Computed values

r²SCAN predicts that ordered HgAl₁.₅Ga₀.₅Se₂ (space group Cm) has a mean electronic relative permittivity of 6.227 and a long-wavelength refractive index (mean over directions) of 2.495.

N12 predicts that Br₆Cs₂MgSr (space group Fm3̄m) has a mean electronic relative permittivity of 3.000, a long-wavelength refractive index (mean over directions) of 1.732 and a birefringence (extraordinary less ordinary index) of 0.000.

HLE16 predicts that ClFO₆P₂Te (space group P3) has a mean electronic relative permittivity of 2.727, a long-wavelength refractive index (mean over directions) of 1.651 and a birefringence (extraordinary less ordinary index) of -0.119.

GGA-PBEsol predicts that Cd₄Mg₂S₄SeTe (space group Cm) (remark: doubtful) has a mean electronic relative permittivity of 5.988 and a long-wavelength refractive index (mean over directions) of 2.447.

GGA-PBEsol gives CsPbIBr2 (space group Cmc21) (remark: doubtful) a mean electronic relative permittivity of 4.458 and a long-wavelength refractive index (mean over directions) of 2.111.

GGA-PBEsol gives Br₆CaInPbTl (space group R3) a mean electronic relative permittivity of 4.362 and a long-wavelength refractive index (mean over directions) of 2.089.

GGA-PBEsol predicts that Mg₂NiO₆Pd (space group R3) (remark: doubtful) has a mean electronic relative permittivity of 8.668 and a long-wavelength refractive index (mean over directions) of 2.944.

GGA-PBEsol predicts that Ga₂MgSe₂Te₂ (space group P1) has a mean electronic relative permittivity of 8.158 and a long-wavelength refractive index (mean over directions) of 2.856.

GGA-PBEsol gives AgI₆Li₅ (space group P31m) a mean electronic relative permittivity of 3.569, a long-wavelength refractive index (mean over directions) of 1.889 and a birefringence (extraordinary less ordinary index) of 0.012.

GGA-PBEsol gives CsCuNaP (space group P2₁/m) (remark: doubtful) a mean electronic relative permittivity of 8.293 and a long-wavelength refractive index (mean over directions) of 2.880.

LDA gives CaMg₅P₄ (space group P3̄m1) a mean electronic relative permittivity of 8.758 and a long-wavelength refractive index (mean over directions) of 2.959.

GGA-PBEsol predicts that In2TeS5 (space group P1) has a mean electronic relative permittivity of 7.107 and a long-wavelength refractive index (mean over directions) of 2.666.